First-principles data

The yttrium–oxygen complex (Y_Al–O_i) in sapphire (aluminum oxide) (charge +2, spin 1, about C1 symmetry, nucleus: O with 4 Al at 1.87 to 1.99 Å, 2.48 Å from the atom with the most spin) was studied in HSE06 hybrid DFT, where its net p spin on the atom (in its PAW sphere) equals 0.055 electrons. The carbon–magnesium complex (C_O–Mg_Hf) in m-hafnia (charge 0, spin 1, on the O site with 3 Hf at a mean 2.08 Å, about C1 symmetry, nucleus: O with 1 C at 1.33 Å, 1 Mg at 2.15 Å and 2 Hf at 2.18 to 2.73 Å, 1.33 Å from the atom with the most spin) was studied in HSE06 hybrid DFT (remark: the ground state is unsure), where its net p spin on the atom (in its PAW sphere) equals 0.209 electrons. Within HSE06 hybrid DFT, the tin–hydrogen complex (Sn_Ga–H_i) in α-gallium(III) nitride (charge +1, spin 1/2, about Cs symmetry, nucleus: N with 3 Ga at 1.95 to 1.97 Å and 1 Sn at 2.08 Å, 2.08 Å from the atom with the most spin) (remark: this charge is never the stable one) is found to have a net p spin on the atom (in its PAW sphere) of 0.084 electrons. The chlorine–fluorine complex (Cl_O–F_i) in baddeleyite (zirconium dioxide) (charge +1, spin 1/2, on the O site with 3 Zr at a mean 2.09 Å, about C1 symmetry, nucleus: O with 3 Zr at 2.04 to 2.14 Å, 2.57 Å from the atom with the most spin) was studied in HSE06 hybrid DFT (remark: this charge is never the stable one), where its net p spin on the atom (in its PAW sphere) equals 0.019 electrons. The gallium–zinc complex (Ga_Al–Zn_Al) in w-aluminum nitride (charge +1, spin 1, about Cs symmetry, nucleus: N with 3 Al at 1.87 to 1.91 Å and 1 Zn at 1.93 Å, 3.27 Å from the atom with the most spin, mean of 2 alike) was studied in HSE06 hybrid DFT, where its net p spin on the atom (in its PAW sphere) equals 0.125 electrons.